DFT results

When Ti4CN3 (space group Pm-3m, #221) is calculated with GFN1-xTB (tight binding), the bulk modulus B is 248 GPa.